La2Cu4As3P (space group Amm2, orthorhombic) was studied in r2SCAN meta-GGA, where its formation energy from the elements equals -0.78 eV/atom. Within DFT (PBEsol), Sc4ZrRh5 (space group P4/mmm, tetragonal) is found to have a formation energy from the elements of -0.95 eV/atom. Within DFT (PBEsol), TlHfS2F (space group P21/m, monoclinic) is found to have a formation energy from the elements of -1.77 eV/atom. Within r2SCAN meta-GGA, TiCoGe (space group Pnma) is found to have a formation energy from the elements of -0.57 eV/atom. BaSeP2O8 (space group C2/m) was studied in BLYP+D3, where its formation energy from the elements equals -1.98 eV/atom. Within optB88-vdW, Ba6Zn2HgIn3 (space group Immm, orthorhombic) (remark: doubtful: it includes the strain energy of another functional's geometry) is found to have a formation energy from the elements of -0.42 eV/atom. Within r²SCAN+SOC, Ca2LaAg2Ge2 (space group R-3m, rhombohedral) (remark: doubtful: it includes the strain energy of another functional's geometry) is found to have a formation energy from the elements of -0.55 eV/atom. CsRbBi2S4 (space group C2, monoclinic) was studied in DFT-LDA (remark: doubtful: it includes the strain energy of another functional's geometry), where its formation energy from the elements equals -0.79 eV/atom. Within PET-OMat-S (machine-learned potential), Sc4ZrAg5 (space group P4/mmm, tetragonal) is found to have a formation energy from the elements of -0.22 eV/atom. Nb2V3Mo2 (space group R-3m, rhombohedral) was studied in SevenNet-0 (machine-learned potential), where its formation energy from the elements equals -0.06 eV/atom. A 2D sheet of ZnIn2Se4 (space group P3m1, trigonal) (1L) was studied in PET-OMat-S+D3(BJ) (machine-learned potential), where its formation energy from the elements equals -0.44 eV/atom. Within GAM, SrMg2F6 (space group P-31m, trigonal) (remark: doubtful: it includes the strain energy of another functional's geometry) is found to have a formation energy from the elements of -3.60 eV/atom. LaBiTe (space group Pnma, orthorhombic) was studied in r2SCAN meta-GGA, where its formation energy from the elements equals -1.37 eV/atom. InGaAl3Sb5 (space group Cm, monoclinic) was studied in HSE06 hybrid DFT, where its formation energy from the elements equals -0.26 eV/atom. Within MACE-MPA-0 (machine-learned potential), RuCo2Cu (space group I-4m2, tetragonal) is found to have a formation energy from the elements of 0.23 eV/atom. Within PBEsol+D3, LiH3O2 (space group C2/m, monoclinic) (remark: doubtful: it includes the strain energy of another functional's geometry) is found to have a formation energy from the elements of -1.48 eV/atom. In experiments on it, the formation enthalpy is -188.77 kcal/mol (single crystal, 298 K).